First-principles data

crystal  symmetry  case  theory  result
Cu2Cd3Zr3  P-62m  constrained to the Zr3Au3Cu2 lattice  DFT-PBEsol  near-Fermi-level density of states (DOS, window half-width ≈ 0.2 eV) 1.113 states/eV per atom
CrMoPt8  P4/m  -  r2SCAN+rVV10  near-Fermi-level density of states (DOS, window half-width ≈ 0.2 eV) 1.012 states/eV per atom; spin polarisation near the Fermi level 9.03 %; largest local magnetic moment (spin contribution) 3.046 μ_B
InGaNBi  Pm  -  DFT-HSE06  near-Fermi-level density of states (DOS, window half-width ≈ 0.2 eV) 0.190 states/eV per atom
SnAu2Ba2As  P-6m2  -  AM05  near-Fermi-level density of states (DOS, window half-width ≈ 0.2 eV) 0.547 states/eV per atom
Ru3ZrB  Pm-3m  -  DFT-HSE06  near-Fermi-level density of states (DOS, window half-width ≈ 0.2 eV) 0.280 states/eV per atom
SrPbCu2O2S2  P3m1  -  rev-vdW-DF2  near-Fermi-level density of states (DOS, window half-width ≈ 0.2 eV) 0.782 states/eV per atom
CuIr2  I4/mmm  -  optB88-vdW  near-Fermi-level density of states (DOS, window half-width ≈ 0.2 eV) 1.054 states/eV per atom; Fermi velocity averaged over the Fermi surface 3.563 10⁵ m/s
CuNi2PdSc4  R-3m  under biaxial strain of +0.5% in the (10-10) plane  DFT-PBEsol  near-Fermi-level density of states (DOS, window half-width ≈ 0.2 eV) 0.659 states/eV per atom; strain energy Es 0.478 meV per atom; avg. in-plane stress (+ = tension) 0.910 GPa